Within PET-OMAD-S (machine-learned potential), ordered Cs₀.₂₅Rb₀.₂₅K₀.₅CdAs (space group C2/m, no. 12) is found to have a bulk modulus K of 28 GPa.
Within r2SCAN, the Pd-Ni-Ga compound Pd₂NiGa (space group P4/mmm, no. 123) is found to have a bulk modulus K of 181 GPa.
Within MACE-MPA-0 (machine-learned potential), the Y-Ni-Rh compound YNiRh (space group P-6m2, no. 187) is found to have a bulk modulus K of 119 GPa.
Within SevenNet-0+D3(BJ) (machine-learned potential), CsRbAgSb (space group P21/m) (remark: doubtful: it relaxed to a cell whose proportions differ from the given one's by over 8%) is found to have a bulk modulus K of 16 GPa.
Within PET-OMat-S (machine-learned potential), Co2Pd3Pt3 (space group Fmmm) is found to have a bulk modulus K of 183 GPa.
NbIrCo (space group P63/mmc) was studied in PBEsol, where its bulk modulus K equals 289 GPa.
Ga₂AlPBi₂ (space group I-4m2, no. 119) was studied in PET-MAD-S 1.6 (machine-learned potential), where its bulk modulus K equals 51 GPa.
Bi₂O₂Se (bismuth oxyselenide) (space group I4/mmm, no. 139) (10 GPa) was studied in PET-OMAD-S (machine-learned potential), where its bulk modulus K equals 130 GPa.
Within PET-MAD-S 1.6+D3(BJ) (machine-learned potential), Rb₂AgCuTe₂ (rubidium silver copper telluride) (space group P-6m2, no. 187) is found to have a bulk modulus K of 29 GPa.
Within MACE-MPA-0 (machine-learned potential), KBaTi₂O₆ (potassium barium titanium oxide) (space group Pmm2, no. 25) is found to have a bulk modulus K of 102 GPa.
NbMoN₂ (niobium molybdenum nitride) (space group Pnnm, no. 58) was studied in PBEsol, where its bulk modulus K equals 356 GPa.
Within PET-MAD-S 1.6 (machine-learned potential), Ba₂OPo (space group P4/nmm, no. 129) is found to have a bulk modulus K of 39 GPa.
the Sr-Pd compound Sr₂Pd (space group I4/mcm, no. 140) was studied in PET-MAD-S 1.6 (machine-learned potential), where its bulk modulus K equals 29 GPa.
Within PBEsol, Zr₂CdN (zirconium cadmium nitride) (space group Cmcm, no. 63) is found to have a bulk modulus K of 137 GPa.
CsNaHgTe₂ (cesium sodium mercury telluride) (space group I-4m2, no. 119) was studied in PET-OMat-S (machine-learned potential), where its bulk modulus K equals 15 GPa.
RhGe₂ (rhodium germanide) (space group I4/mcm, no. 140) was studied in optB88-vdW, where its bulk modulus K equals 119 GPa.